Q: What does HSE give for the neutral Va_F defect (site 1 of 4) in BaBr2F8 (#82) (44-atom cell)?
A: The calculated gap between the highest occupied and lowest unoccupied levels is 2.762 eV, the total magnetization of the cell is 1 μ_B and the highest spin moment of any atom is 0.328 μ_B.

Q: What does vdW-DF2 give for the Pb_P defect in Au2BaP4 (#70) (1 in 16)?
A: The calculated gap between the highest occupied and lowest unoccupied levels is 0.000 eV.